Calculated properties

Compound & Space group & Functional & Result \\
\hline
Fe2V3Sb(PO4)6 & #1 & r2SCAN+U & total magnetic moment per atom 0.06 μB per atom \\
TmRuSi & Pnma & DFT-r2SCAN & electronic DOS at the Fermi energy 0.72 per eV per atom \\